Computed values

LaTiP2 [R-3m] was studied in DFT-r2SCAN, where its V_zz at the La nucleus equals -1.51 ×10²¹ V/m², its electric field gradient asymmetry η at the lanthanum nucleus equals 0.00, its unsigned quadrupole coupling constant (QCC) of La equals 7.53 MHz, its highest-frequency La NQR line equals 1.61 MHz, its V_zz at the Ti nucleus equals -1.27 ×10²¹ V/m² and its electric field gradient asymmetry η at the titanium nucleus equals 0.00.